DFT results

In₂NAs (P3m1, trigonal) was studied in r2SCAN (remark: doubtful: two programs disagree under PBEsol), where its resistivity times mean free path, ρλ (along c) equals 107.3 10⁻¹⁶ Ω m².